First-principles data

aqueous [Mo(C2H3O2)(H2O)5]²⁺, octahedral, quartet, ligand bound by 1 carboxyl O; ligand, in any protonation state: acetate by B3LYP-D4/C-PCM with 12 explicit outer waters -> mean Mo–O_carboxyl distance 2.103 angstrom, mean bond length ⟨Mo–Ow⟩ 2.145 angstrom, hydrogen-bond number NHB (donor: solute, acceptor: outer waters) 9, number of hydrogen bonds accepted from outer-sphere water molecules 4